Q: What does DD-RSH-CAM give for the oxygen interstitial in alpha-As2Te3 (remark: this charge state isn't settled)?
A: The nearest-neighbor O-As distance (charge state 0) is 1.71 Å and the nearest-neighbor O-As distance (charge state -1) is 1.67 Å.